w-aluminium nitride, complex formed by interstitial N and interstitial N, charge -2
functional: DFT (r2SCAN)
remark: such values missed their lab check, which had only other elements
initial-state Al 2p binding-energy shift from the perfect crystal (one atom 1.4 Å from the defect's centre): -1.69 eV
initial-state Al 2p binding-energy shift from the perfect crystal (one atom 1.9 Å from the defect's centre): -1.77 eV
initial-state Al 2p binding-energy shift from the perfect crystal (one atom 2.6 Å from the defect's centre): -1.10 eV
initial-state Al 2p binding-energy shift from the perfect crystal (one atom 2.7 Å from the defect's centre): -1.10 eV
initial-state Al 2p binding-energy shift from the perfect crystal (mean over 2 atoms 2.9 Å from the defect's centre): -0.90 eV
initial-state Al 2p binding-energy shift from the perfect crystal (one atom 3.2 Å from the defect's centre): -1.03 eV

alpha-aluminium oxide, Ir-on-Al substitution, charge 0
functional: DFT (r2SCAN)
remark: such values missed their lab check, which had only other elements
initial-state Al 2p binding-energy shift from the perfect crystal (one atom 2.6 Å from the defect's centre): 0.31 eV
initial-state Al 2p binding-energy shift from the perfect crystal (mean over 3 atoms 2.8 Å from the defect's centre): 0.04 eV
initial-state Al 2p binding-energy shift from the perfect crystal (mean over 2 atoms 3.3 Å from the defect's centre): -0.11 eV